Zn2AuSc3 (space group P-3m1) by r2SCAN (remark: metallic, and in good metals electrons carry most of the heat) -> ratio of bulk to shear moduli (K/G) 2.05, longitudinal wave velocity 4.74 km/s, v_t 2.58 km/s, average elastic wave velocity v_m 2.88 km/s, Debye temperature 322 K, κ_min 0.78 W/(m K)
ZnZrSc2 (space group Imm2) by r2SCAN -> absorption cross section per unit volume of a small sphere in water from 400 to 700 nm 16 μm²/μm³, absorption cross section per unit volume of a small sphere in water from 700 to 1350 nm 5.7 μm²/μm³
GaWRh2 (space group P4/mmm) by r2SCAN -> ⟨q_Bader⟩(Rh) -0.69 e, ⟨q_Bader⟩(W) 0.80 e, ⟨q_Bader⟩(Ga) 0.58 e
Mn2TaTi (space group P4/mmm) by r2SCAN -> site-resolved magnetic moment (Ti) -0.39 μ_B, site-resolved magnetic moment (Ta) -0.23 μ_B, site-resolved magnetic moment (Mn) 0.75 μ_B
FeNbTi2 (space group P4/mmm) by r2SCAN -> width of the photon-energy range with hyperbolic dispersion 0.00 eV, mean ε2 over 800–2500 nm (interband only, no Drude term) 48
TlIO4 (space group I41/a) by r2SCAN -> principal component of the electric field gradient at the thallium site -0.82 ×10²¹ V/m², asymmetry parameter of the electric field gradient at Tl 0.00, principal component of the electric field gradient at the iodine site 0.24 ×10²¹ V/m², asymmetry parameter of the electric field gradient at I 0.00, modulus of the iodine nuclear quadrupole coupling e²Qq/h 3.97 MHz, highest I NQR frequency 1.19 MHz
Al5Pd2Y (space group Immm) by r2SCAN -> dip position in the reflection spectrum 620 nm, reflectivity at the dip wavelength 55 %
Sr3Sb5 (space group P-1), Mössbauer hyperfine parameters of 121Sb by r2SCAN+rVV10 -> average isomer shift relative to InSb -1.24 mm/s
SnPt6La2 (space group C2/m) by r2SCAN -> ⟨q_Bader⟩(La) 1.66 e, ⟨q_Bader⟩(Pt) -0.68 e, ⟨q_Bader⟩(Sn) 0.77 e
Hf3NiIr2Ga2Al (space group Amm2) by r2SCAN -> modulus of the gallium nuclear quadrupole coupling e²Qq/h 18.3 MHz, highest Ga NQR frequency 9.77 MHz, principal component of the electric field gradient at the aluminum site 1.23 ×10²¹ V/m², asymmetry parameter of the electric field gradient at Al 0.75, modulus of the aluminum nuclear quadrupole coupling e²Qq/h 4.35 MHz, highest Al NQR frequency 1.20 MHz
IrCoV2 (space group P4/mmm) by r2SCAN -> V 3d projected DOS at the Fermi level (states/eV per V atom) 1.28, Co 3d projected DOS at the Fermi level (states/eV per Co atom) 0.72, Ir 5d projected DOS at the Fermi level (states/eV per Ir atom) 0.42
PdP4 (space group P21/c) by r2SCAN -> 4d-projected electron count per Pd site in the occupied bands 9.1, E_F-referenced center of mass of the occupied Pd 4d partial DOS -4.26 eV, 3p-projected electron count per P site in the occupied bands 3.4, E_F-referenced center of mass of the occupied P 3p partial DOS -5.34 eV
Ba2MgAu4Al3 (space group P-4m2) by r2SCAN -> formation energy -0.64 eV per atom
Ga2Nb5Sb (space group I4/mcm) by r2SCAN -> 5s-projected electron count per Sb site in the occupied bands 1.3, E_F-referenced center of mass of the occupied Sb 5s partial DOS -10.89 eV, 5p-projected electron count per Sb site in the occupied bands 3.3, E_F-referenced center of mass of the occupied Sb 5p partial DOS -4.34 eV
AlRu5Mg2P2 (space group P4/mbm) by r2SCAN -> ω_p 3.66 eV, root-mean-square Fermi velocity 3.66 ×10⁵ m/s, figure of merit ρ_0λ 14.9 ×10⁻¹⁶ Ω m², lowest free-carrier plasma energy 2.90 eV, Drude plasma energy (maximum over directions) 4.84 eV, ρλ product along the best axis 8.56 ×10⁻¹⁶ Ω m²
Pd5Au4 (space group C2/m) by r2SCAN -> density of states at the Fermi level with spin-orbit coupling 0.74 per eV per atom